DFT (PBEsol) gives substitutional tin on the antimony site in N<sub>2</sub>SbTh<sub>2</sub> [I4/mmm] (under -2% of biaxial strain in the (001) plane, 1 in 5) a substitution energy E<sub>sub</sub> of 0.73 eV.
DFT (r2SCAN) gives substitutional tin on the titanium site (next to 6 N) in CN<sub>2</sub>Ti<sub>3</sub> [P-3m1] (1 in 12) a substitution energy E<sub>sub</sub> of 6.85 eV.
DFT-LDA gives substitutional zirconium on the vanadium site in tetragonal LaO<sub>4</sub>V [I4<sub>1</sub>/amd] (1 in 6) (remark: doubtful: it includes the strain energy of another functional's geometry) a substitution energy E<sub>sub</sub> of 1.53 eV.
DFT (PBEsol) predicts that Cs incorporated on the Ba sublattice (CsBa) in Ba1 Ca1 O6 Ti2 [Amm2] (1 out of 4) has a substitution energy E<sub>sub</sub> of 5.42 eV.
DFT (PBEsol) gives substitutional germanium on the boron site (site 2 of 2) in Al<sub>2</sub>As<sub>3</sub>B [P3m1] (1 in 6) a substitution energy E<sub>sub</sub> of -1.25 eV.
DFT (PBEsol) predicts that K substituting for Rb in CsRbNiF6 [F-43m] (1 in 4) has a substitution energy E<sub>sub</sub> of 0.13 eV.
DFT (PBE) predicts that N substituting for O in CsOs2O6 [I41/amd] (1 in 24) (remark: doubtful: it includes the strain energy of another functional's geometry) has a substitution energy E<sub>sub</sub> of 1.94 eV.
PET-OMat-S (machine-learned potential) predicts that substitutional copper on the silver site in L12 Ag<sub>3</sub>In (1 in 24) has a substitution energy E<sub>sub</sub> of 0.33 eV.
DFT (PBE) gives substitutional nitrogen on the phosphorus site in As<sub>2</sub>Ga<sub>3</sub>P [Cm] (1 in 6) a substitution energy E<sub>sub</sub> of 1.39 eV.
SevenNet-l3i5 (machine-learned potential) gives substitutional silicon on the boron site in AlBN<sub>2</sub> [Pmc2<sub>1</sub>] (1 in 16) a substitution energy E<sub>sub</sub> of -0.05 eV.
SevenNet-0+D3(BJ) (machine-learned potential) gives substitutional selenium on the sulfur site (next to 3 Mo) in MoS<sub>4</sub>Sn [P-6m2] (1 in 16) a substitution energy E<sub>sub</sub> of 0.26 eV.
MACE-MPA-0 (machine-learned potential) gives substitutional mercury on the indium site in CuInTe<sub>2</sub> [I-42d] (1 in 8) a substitution energy E<sub>sub</sub> of 0.51 eV.
DFT (PBE) gives In substituting for Al in GaAlO3 [P-1] (1 in 6) (remark: doubtful: it includes the strain energy of another functional's geometry) a substitution energy E<sub>sub</sub> of 4.17 eV.
DFT (PBEsol) gives substitutional platinum on the nickel site (7-fold site) in CaNi<sub>4</sub>PbSi<sub>2</sub> [P-6m2] (1 in 16) a substitution energy E<sub>sub</sub> of -0.42 eV.
PET-OMat-S+D3(BJ) (machine-learned potential) predicts that substitutional gallium on the tungsten site (site 2 of 4) in ordered WSe<sub>1.25</sub>Te<sub>0.75</sub> [P3m1] (1 in 12) has a substitution energy E<sub>sub</sub> of 2.50 eV.
MACE-MPA-0 (machine-learned potential) gives substitutional nickel on the cobalt site in Co<sub>2</sub>Cu [P-3m1] (1 in 18) a substitution energy E<sub>sub</sub> of -0.07 eV.
PET-OMat-S (machine-learned potential) gives Bi substituting for Te (next to 3 Ti) in TiMoSe2Te2 [P3m1] (1 in 8) (remark: doubtful: it includes the strain energy of another functional's geometry) a substitution energy E<sub>sub</sub> of 0.85 eV.
PBE+D3(BJ) gives substitutional gallium on the tungsten site in ordered W<sub>0.25</sub>Mo<sub>0.75</sub>S<sub>2</sub> [P-6m2] (1 in 4) a substitution energy E<sub>sub</sub> of 4.67 eV.
DFT (PBE) predicts that substitutional arsenic on the carbon site (site 3 of 10) in C<sub>2</sub>SiTi [Cm] (1 in 20) has a substitution energy E<sub>sub</sub> of 2.30 eV.
DFT (PBEsol) predicts that substitutional tantalum on the titanium site in Mo<sub>7</sub>Ti [Cmmm] (1 in 4) has a substitution energy E<sub>sub</sub> of 0.20 eV.
DFT (PBEsol) predicts that substitutional gold on the copper site in tetragonal CuZr<sub>2</sub> (1 in 9) has a substitution energy E<sub>sub</sub> of -0.81 eV.
PET-OMAD-S (machine-learned potential) gives substitutional titanium on the tantalum site in N<sub>3</sub>TaW<sub>2</sub> [R32] (under +2% of biaxial strain in the (0001) plane, 1 in 4) a substitution energy E<sub>sub</sub> of -1.77 eV.
DFT (PBE) predicts that substitutional indium on the aluminum site in 3R-AgAlO<sub>2</sub> (1 in 7) has a substitution energy E<sub>sub</sub> of 4.34 eV.
MACE-MPA-0 (machine-learned potential) gives substitutional gold on the rhodium site in Rh<sub>2</sub>Si<sub>2</sub>Y [I4/mmm] (1 in 10) a substitution energy E<sub>sub</sub> of 1.67 eV.
DFT (r2SCAN) gives Ga substituting for Si in NbSiC2 [P63mc] (1 in 8) (remark: doubtful: it includes the strain energy of another functional's geometry) a substitution energy E<sub>sub</sub> of 0.57 eV.
DFT (r2SCAN) gives substitutional sulfur on the chlorine site in fluorite-type Cl<sub>2</sub>Sr (1 in 16) a substitution energy E<sub>sub</sub> of 3.65 eV.
MACE-MPA-0 (machine-learned potential) gives substitutional cadmium on the silver site in AgAlCo [P3m1] (1 in 9) a substitution energy E<sub>sub</sub> of -0.27 eV.
MACE-MPA-0 (machine-learned potential) gives substitutional silver on the magnesium site in Mg<sub>2</sub>Si [Fm-3m] (1 in 32) a substitution energy E<sub>sub</sub> of 0.26 eV.
PET-OMat-S (machine-learned potential) gives substitutional phosphorus on the germanium site in GeSi<sub>5</sub> [P-3m1] (1 in 8) a substitution energy E<sub>sub</sub> of 0.04 eV.
DFT (PBE) gives substitutional hafnium on the tungsten site in Si<sub>2</sub>TiW [P-6m2] (1 in 9) a substitution energy E<sub>sub</sub> of -0.47 eV.
MACE-MPA-0 (machine-learned potential) predicts that Sb substituting for Sn (9-fold site) in NaSn5 [P-421m] (1 in 20) has a substitution energy E<sub>sub</sub> of -0.05 eV.
MACE-MPA-0 (machine-learned potential) gives substitutional yttrium on the magnesium site in MgO<sub>3</sub>Zn<sub>2</sub> [P3m1] (under +0.75% of biaxial strain in the (0001) plane ({111} on the underlying cubic axes), 1 in 4) a substitution energy E<sub>sub</sub> of -0.28 eV.